Computed values

willemite-II Si3N4 / HSE / theoretical widest gap near the Fermi level 5.566 eV / theoretical gap between filled and empty levels 5.566 eV [expt.: Si3N4 (amorphous): band gap = 5.0 eV (stoichiometric)]